Simulation summary

Crystal  Space group  Case  Method  Result
chromium antimony trisulfide (CrSbS3)  R-3  -  r2SCAN+rVV10  magnetization M 0.00 Bohr magnetons per atom
Mn2O5Y2  Cm  -  r2SCAN+U  volume per atom 14.2 Å3/atom
Ag3As5Ru2  Pm  -  r2SCAN+rVV10  magnetization M 0.00 Bohr magnetons per atom
LiTe2V  C2/m  double counting: fixed, bands: pbesol, kelvin: 600  PBEsol+DMFT at 600 K with a fixed double counting  smaller of the magnetic-ion shares of the valence and conduction band edge states in DMFT, taken as 0 when no gap exists or a wide band sets it 0.00 %